Computed values

Formula & System & Functional & Remark & E$_{F}$ relative to the CB edge [eV] \\
\hline
heavily doped InGaZnO$_{4}$ (R3m) in which 1.4×10²¹ iodine atoms per cm³ replace 2.78% of the oxygen atoms & Ga/Zn layer-ordered crystal, charge-neutral dopants repeated periodically, Ga_1Zn_3-coordinated site, cell at the pristine-host r2SCAN lattice, spin-orbit omitted & r2SCAN & not checked against measurements & 1.338 \\
F-43m 3C-SiC with S impurities filling 3.12% of the C sites (N_S = 1.5×10²¹ cm⁻³) & periodically repeated neutral dopants, lattice constants fixed at the undoped r2SCAN values, no SOC & HSE06 on r2SCAN geometries & not checked against measurements; the Fermi level is uncertain & 0.827 \\